formula & space group & system & theory & remark & ionization potential [eV] \\
\hline
double perovskite lanthanum zinc titanate & - & (010)-oriented surface, 11.2 Å thick film & DFT (PBEsol) & - & 5.84 \\
SnHgCs$_2$Te$_4$ & I$\bar{4}$2m, #121 & (100) surface plane, 9.0 Å thick film & DFT (r2SCAN) & - & 5.33 \\
Mg$_{2}$RuH$_{6}$ & Fm-3m & (111)-oriented surface, 15.2 Å thick film & HSE12 & - & 6.44 \\
GeSiC & I4$_{1}$md & (110)-oriented surface, 4.7 Å thick film & rev-vdW-DF2 & - & 3.91 \\
GaB$_{2}$As$_{2}$Sb & Imm2 & (100)-oriented surface, 5.3 Å thick film & hybrid DFT (HSE06) & - & 5.13 \\
InTe & I4/mcm & (101) surface, 5.4 Å film & WC & - & 4.66 \\
HfMo$_{2}$O$_{8}$ (hafnium molybdate) & P-3m1 & atomically thin sheet, layer number N = 1 & rev-vdW-DF2 & - & 8.99 \\
Be$_{2}$HgZn$_{3}$S$_{6}$ & C2 & (100)-oriented surface, 16.7 Å thick film & DFT (r2SCAN) & - & 6.20 \\
SnGeS2Se2 & P21/m & sheet, 2 layers & DFT (r2SCAN) & - & 6.14 \\
Ag2Cu2TeO6 & - & (010) film, about 9 Å thick (on the ordered crystal's own axes), with Cr for the outermost Cu & hybrid DFT (HSE06) & - & 4.12 \\
Nb$_{2}$Mo$_{2}$O$_{11}$ & R-3m & atomically thin sheet, number of layers: 2 & r²SCAN+D3(BJ) & - & 9.07 \\
RhSbS & P2$_{1}$3 & (001)-oriented surface, 12.0 Å thick film & mTASK & - & 4.73 \\
trirutile WV$_{2}$O$_{6}$ & - & (001)-oriented surface, 17.2 Å thick film & hybrid DFT (HSE06) & doubtful: the cells may differ in a second way, such as a distortion that only some of them made, so their differences needn't come from the stated change & 4.01 \\
CdSn3Se4 & R-3m & (10-10) surface, 4.8 Å film & HISS & - & 4.85 \\
CsTiO$_{6}$I & P312 & (11-20)-oriented surface, 10.4 Å thick film & HISS+SOC & - & 9.27 \\
VSe2H & R3m & sheet, 5 layers & DFT (r2SCAN) & doubtful & 5.48 \\
TlHfSe2Cl & P21/m & (100) surface, 8.2 Å film & DFT (r2SCAN) & - & 5.72 \\
In2SeS & P63mc & sheet, 1 layer & HSE06+D3 & doubtful & 6.72 \\
Sr$_{2}$MgBi$_{2}$ & Cmc2$_{1}$ & (100)-oriented surface, 7.3 Å thick film & DFT (r2SCAN) & - & 3.79 \\
Ca3FeN3 & Cmcm & (001) surface, 7.4 Å film & MS1 & - & 3.09 \\
CaPb$_{2}$Br$_{6}$ & - & atomically thin sheet & hybrid DFT (HSE06) & - & 7.65 \\
In$_{2}$TiO$_{3}$ & Pnma & (100)-oriented surface, 17.9 Å thick film & hybrid DFT (HSE06) & - & 4.76 \\
MgPbBr4 & P2/m & sheet, 2 layers & rVV10 & - & 6.73 \\
Sr$_{2}$NbN$_{3}$ & C2/c & (001)-oriented surface, 18.7 Å thick film & DFT (r2SCAN) & - & 4.10 \\